Calculated properties

compound; symmetry; case; method; remark; result
baddeleyite-type HfO2; -; (Sc_Hf–Va_O) defect complex, O site type: 4 × Hf at mean 2.20 Å, spin polarization 1 μB at q = 0 and 0 μB at q = -1, metastable minimum used for q = 0; DD-r2SCAN; such values missed their lab check; "vertical emission energy if radiative (electron capture at charge 0) 1.07 eV; vertical photoionization energy (electron release from charge -1) 3.08 eV"
monoclinic ZrO2; #14; Pt_Zr, net spin moment: 1 μB for charge -1, 0 μB for charge -2, metastable defect configuration for charge -1; DD-r2SCAN; "one charge is never the lowest (negative U); such values missed their lab check"; "vertical emission energy if radiative (electron capture at charge -1) 2.25 eV; vertical photoionization energy (electron release from charge -2) 4.38 eV"